First-principles data

| Crystal | Space group | System | Theory | Remark | Most stable charge state (at the core, Fermi level at mid-gap) [e] | Most stable charge state (in the bulk, Fermi level at mid-gap) [e] |
|---|---|---|---|---|---|---|
| Ge | Fd-3m | P on Ge's site at the 90° Shockley partial, Burgers vector 1/6⟨112⟩, line along ⟨110⟩, glide plane (111), core structure: glide set, with the double-period reconstruction, one defect per 16.1 Å of line | HSE06 on r2SCAN geometries | not checked against measurements; an electronic state is unsure | 1 | 1 |
| Si | No. 227 | Si-site B impurity at the 90-degree Shockley partial dislocation, Burgers vector 1/6⟨112⟩, line along ⟨110⟩, glide plane (111), core structure: glide set, with the double-period reconstruction, one defect per 15.4 Å of line | HSE06 on r2SCAN geometries | not checked against measurements | -1 | -1 |